Crystal & Symmetry & Case & Theory & Result \\
\hline
Al5 Ni2 & I4/mmm, tetragonal & under uniaxial strain of +1.2% in the [110] direction & r2SCAN+rVV10 & density of states N(E) averaged over approximately E$_F$ ± 0.2 eV 0.303 states/eV per atom \\
Hf2 N4 Ti1 W1 & P2/m, monoclinic & - & SCAN & density of states N(E) averaged over approximately E$_F$ ± 0.2 eV 0.316 states/eV per atom \\
PtNiGeSi & Pmn21 & - & SCAN & density of states N(E) averaged over approximately E$_F$ ± 0.2 eV 0.300 states/eV per atom \\
Ga1 La2 O6 Ti1 & P4/mmm, tetragonal & - & DFT-PBE & density of states N(E) averaged over approximately E$_F$ ± 0.2 eV 0.335 states/eV per atom; spin polarization around the Fermi energy 46.78 %; maximum spin magnetic moment on a single atom 0.365 Bohr magnetons \\
rutile WO2 & P42/mnm & -3% biaxial strain in the (110) plane & DFT-PBEsol & density of states N(E) averaged over approximately E$_F$ ± 0.2 eV 0.207 states/eV per atom; average in-plane normal stress (+ tensile, − compressive) -28.79 GPa \\
Zr3Sn & Fm-3m & on the lattice of Ti3Sn & DFT (r2SCAN) & density of states N(E) averaged over approximately E$_F$ ± 0.2 eV 1.082 states/eV per atom; average band velocity magnitude at E$_F$ 3.106 10⁵ m/s \\
Ge1 S1 Se1 & - & nanosheet, in the unit cell of TiSSe & DFT (r2SCAN) & density of states N(E) averaged over approximately E$_F$ ± 0.2 eV 0.208 states/eV per atom \\
B2 Co1 Pd1 & Pmn2$_1$, orthorhombic & - & DFT-PBE & density of states N(E) averaged over approximately E$_F$ ± 0.2 eV 0.453 states/eV per atom \\